rhombohedral perovskite lanthanum aluminate, O-site F next to Al-site Mg, lowest-energy structure taken separately for each charge by DD-r2SCAN (remark: rough, as the host's stress is far from linear; the supercell may bias an open shell's anisotropy; not checked against measurements) → slope of defect formation energy vs. (001) biaxial tensile strain, charge state +1, Fermi level at VBM -199 meV/%, rate of change of the formation energy with uniaxial-stress tensile strain along [100], q = +1, Fermi energy at the valence band edge, lowest value over orientations -50 meV/%, max. dE_f/dε over orientations (uniaxial stress ∥ [100], tensile ε > 0, q = +1, E_F = E_VBM) -43 meV/%
Si diffusion along the Σ3 (112)[1-10] symmetric tilt grain boundary in fcc Ir by r²SCAN (remark: this method missed its lab check; may depend on the cell's width) → E_m^[11-1] (Si interstitial/interstitialcy) 3.22 eV
Rh interstitial in a-In2O3, defect charge +3, energetically preferred site of each cell, arithmetic mean over cells by r²SCAN (remark: a learned potential made the glass; charge or spin leaves the guest in some cells) → net atomic charge of Rh from Bader analysis 1.46 e, total spin moment of the cell 1 μ_B
RuAl(110) with 1.0 Br per square nanometre adsorbed on its terrace, etch step *Ru + *Br → RuBr(g) (the Ru is an adatom, and takes Br from the terrace), in-plane supercell area: 1.00 nm2 by r2SCAN+rVV10 (remark: not checked against measurements; its electronic state is in doubt; r2SCAN+rVV10's magnetism here may be an artefact; the open-shell product is less sure) → maximum energy climb along the path through desorption, from any state to a later one 5.36 eV